{"compound": "Ag₅In₄", "space_group": "No. 2", "method": "r²SCAN", "second-order elastic constant C24 [GPa]": -7.8, "second-order elastic constant C25 [GPa]": -1.5, "second-order elastic constant C26 [GPa]": -4.2, "second-order elastic constant C34 [GPa]": -12.2, "second-order elastic constant C35 [GPa]": -2.4, "second-order elastic constant C36 [GPa]": 1.3}